compound & system & theory & remark & result \\
\hline
adsorbate-free Cu(111) surface & ordered monolayer of the amine C4H11N (R-NH2 → RNH2*, R = butyl) & r²SCAN+rVV10 on rev-vdW-DF2 geometries & not checked against measurements; a small difference, which magnifies errors; at one density or more, not every molecule is bonded to the surface & reaction energy per additional molecule as coverage goes from 4.55 to 5.21 nm⁻² (negative if favourable) -0.8 eV \\
W(110) (clean surface) & inhibitor layer of butanethiol (bound by BuSH → C4H9* + S* + ½ H2), 1.48 nm² cell & optB88-vdW//r²SCAN+rVV10 & r2SCAN+rVV10 missed its lab check on layers' densities and losses; the first product reacted further; this form may be reached only by further steps & reaction energy per additional molecule on increasing the coverage from 0 to 0.7 nm⁻² -3.91 eV; reaction energy per additional molecule on increasing the coverage from 0.7 to 1.3 nm⁻² -4.11 eV; reaction energy per additional molecule on increasing the coverage from 1.3 to 2 nm⁻² -4.12 eV; reaction energy per additional molecule on increasing the coverage from 2 to 2.7 nm⁻² -3.44 eV \\
bare monoclinic HfO2(-111) substrate & ordered monolayer of the alcohol C12H26O (R-OH → RO* + H*, R = dodecyl, H* on a surface anion) & rev-vdW-DF2 & not checked against measurements; a small difference, which magnifies errors; at one density or more, protons moved, so the layer isn't quite the equation's product & reaction energy per additional molecule as coverage goes from 2.29 to 4.58 nm⁻² (negative if favourable) -2.1 eV \\
SiOCH model surface of methylated a-SiO2 (2.8 Si-CH3/nm², 1.4 OH/nm²) & inhibitor layer of (3-aminopropyl)triethoxysilane (bound by APTES + H* → SiC7H18NO2* + C2H6O), 1.45 nm² cell & r²SCAN+rVV10 & this method missed its lab check on layers' densities and losses; another form might fill its gaps; one patch of a glass that a learned potential made; the slab may have a lower form; this layer may not form & reaction energy per additional molecule on increasing the coverage from 0 to 0.7 nm⁻² -0.94 eV; reaction energy per additional molecule on increasing the coverage from 0.7 to 1.4 nm⁻² 0.45 eV \\
bare α-Al2O3(0001) & ordered monolayer of the alcohol C10H5F17O (R-OH → RO* + H*, R = 1H,1H,2H,2H-perfluorodecyl, H* on a surface anion) & rev-vdW-DF2 & not checked against measurements; a small difference, which magnifies errors; at one density or more, a surface atom has sunk, which raises the work function, and another form may be as low & reaction energy per additional molecule as coverage goes from 2.04 to 2.56 nm⁻² (negative if favourable) -1.0 eV \\
Ru(0001) (clean surface) & inhibitor layer of acetic acid (bound by AcOH → C2H3O2* + ½ H2), 1.57 nm² cell & optB88-vdW//r²SCAN+rVV10 & r2SCAN+rVV10 missed its lab check on layers' densities and losses & reaction energy per additional molecule on increasing the coverage from 5.1 to 6.3 nm⁻² -1.56 eV; reaction energy per additional molecule on increasing the coverage from 6.3 to 7 nm⁻² -1.45 eV; reaction energy per additional molecule on increasing the coverage from 7 to 7.6 nm⁻² -1.20 eV; reaction energy per additional molecule on increasing the coverage from 7.6 to 8.3 nm⁻² 0.52 eV \\
clean (100) surface of TiN & inhibitor layer of pyrrole (bound by pyrrole → C4H4N* + ½ H2), 1.78 nm² cell & RPBE//r²SCAN+rVV10 & r2SCAN+rVV10 missed its lab check on layers' densities and losses & reaction energy per additional molecule on increasing the coverage from 0 to 0.6 nm⁻² -0.07 eV; reaction energy per additional molecule on increasing the coverage from 0.6 to 1.1 nm⁻² -0.08 eV; reaction energy per additional molecule on increasing the coverage from 1.1 to 1.7 nm⁻² -0.01 eV; reaction energy per additional molecule on increasing the coverage from 1.7 to 2.2 nm⁻² 0.04 eV; reaction energy per additional molecule on increasing the coverage from 2.2 to 3.4 nm⁻² 0.16 eV; reaction energy per additional molecule on increasing the coverage from 3.4 to 3.9 nm⁻² 0.60 eV \\
Mo(110) (clean surface) & inhibitor layer of trimethoxy(propyl)silane (bound by Si(nPr)(OMe)3 → SiC5H13O2* + CH2O* + ½ H2), 1.54 nm² cell & optB88-vdW//r²SCAN+rVV10 & r2SCAN+rVV10 missed its lab check on layers' densities and losses; its electronic state is in doubt; the first product reacted further & reaction energy per additional molecule on increasing the coverage from 2 to 2.6 nm⁻² 0.91 eV \\